Simulation summary

Within HSE12s, a neutral P vacancy in Sc7P3 [P63mc] (40-atom cell) is found to have a mean density of states in a window of roughly ±0.4 eV centred on E<sub>F</sub> of 0.692 states/eV per atom.

A neutral C interstitial in AuSn3Te4 [R3m] (32-atom cell) was studied in DFT (PBEsol), where its mean density of states in a window of roughly ±0.4 eV centred on E<sub>F</sub> equals 0.411 states/eV per atom.

The point defect Fe<sub>Ru</sub> (site 5 of 7) in Ru<sub>7</sub>Co<sub>5</sub> [P3m1] (4.76% Fe-doped) was studied in r²SCAN+rVV10 (remark: not the ground state), where its mean density of states in a window of roughly ±0.4 eV centred on E<sub>F</sub> equals 0.950 states/eV per atom, its spin polarization around the Fermi energy equals -15.63 %, its total magnetic moment per cell equals 28.18 μB and its maximum local spin moment equals 2.802 μB.

The point defect N<sub>B</sub> (5-fold site) in Sr<sub>3</sub>Rh<sub>8</sub>B<sub>6</sub> [Fmmm] (1 out of 12) was studied in HSE06 hybrid DFT, where its mean density of states in a window of roughly ±0.4 eV centred on E<sub>F</sub> equals 0.183 states/eV per atom.

Within vdW-DF3-opt1, Zr<sub>2</sub>ScRhCu<sub>2</sub>Al<sub>3</sub> [Amm2] (remark: doubtful: the average over energy may be far from the value at the Fermi level itself, and can even change the other way) is found to have a mean density of states in a window of roughly ±0.4 eV centred on E<sub>F</sub> of 0.792 states/eV per atom.

A neutral Ta vacancy in TaNiP [Pnma] (24-atom cell) was studied in r2SCAN meta-GGA, where its mean density of states in a window of roughly ±0.4 eV centred on E<sub>F</sub> equals 0.443 states/eV per atom.

The point defect Zn<sub>Cu</sub> (site 2 of 3) in copper sesquioxide (Cu<sub>2</sub>O<sub>3</sub>) [Cmmm] (1 out of 12) was studied in r2SCAN meta-GGA, where its mean density of states in a window of roughly ±0.4 eV centred on E<sub>F</sub> equals 0.403 states/eV per atom, its spin polarization around the Fermi energy equals -15.80 %, its total magnetic moment per cell equals 6.718 μB and its maximum local spin moment equals 0.648 μB.

Within SOGGA, L21 FeCo<sub>2</sub>Ge is found to have a mean density of states in a window of roughly ±0.4 eV centred on E<sub>F</sub> of 1.131 states/eV per atom and a maximum local spin moment of 2.769 μB.